DFT results

## orthorhombic InCuTi (space group Cmcm)
DFT (r2SCAN) results
average on-site plus induced spin moment μ_s per Ti: 0.63 Bohr magnetons

## W3Mn (space group Pm-3n)
DFT (r2SCAN) results
average on-site plus induced spin moment μ_s per Mn: 2.5 Bohr magnetons

## Ca2GdSbO6 (space group Pc)
DFT (r2SCAN) results
average on-site plus induced spin moment μ_s per Gd: 7 Bohr magnetons

## Na3VBr6 (space group C2)
r2SCAN+U+rVV10 results
average on-site plus induced spin moment μ_s per V: 2 Bohr magnetons